Computed values

With HSEsol, we obtain for SnInCsCl6 (space group P21) a computed Eg (direct) of 4.54 eV, a computed band gap with SOC of 4.43 eV, a mass density of 3.44 g/cm^3 and an E_hull (compound itself excluded from the hull) of 6 meV atom⁻¹.